Simulation summary

| crystal | space group | functional | remark | mixing enthalpy with respect to P-43m Cu4OS and P-43m Cu4OSe [meV per atom] |
|---|---|---|---|---|
| Cu8O2SeS | F-43m | SevenNet-l3i5 (machine-learned potential) | doubtful: the cell and its end members may not have kept one structure | 8.899 |